thermal ALD of CuAl2 on Al/Cu-terminated θ-CuAl2(101) from Cu(dmap)2, then Al(C2H5)3, doses: 10 Pa for 2 s then 100 Pa for 10 s, with 5 s purges, dmap: 1-dimethylamino-2-propoxide; a mean-field microkinetic model on optB88-vdW//rev-vdW-DF2 (worse than guessing on published processes) (remark: this model missed its lab check; the precursor already loosens a ligand as it lands; the model has no sink for the precursor's carbon, so any that stays limits growth; saturation is unsure, as dense layers rebuild the surface; no growth of CuAl2, with solid C favoured; that may be false, as this functional puts deposition too far uphill); net GPC (Al, 100 °C): 0.00 atoms/nm²; net GPC (Cu, 100 °C): 0.00 atoms/nm²